At the DFT (r2SCAN) level, Pa1 Sn4 (space group P4/mmm) shows a volume of 26 Å³ per atom. At the r2SCAN+rVV10 level, Nb3 O10 Pa1 (space group P6mm) shows a density of 5.89 g/cm³, an energy above competing phases of 68 meV/atom and a cohesive energy of 7.08 eV/atom.